Computed values

Compound & Space group & Case & expt. & Functional & ΔH_f [eV/atom] \\
\hline
6H-SiC & P63mc & started as P63mc & formation enthalpy = -65.2 kJ/mol (6H, 298 K) & DFT-PBE & -0.27 \\
AlPb2VO6 & Amm2 & - & - & DFT (LDA) & -2.37 \\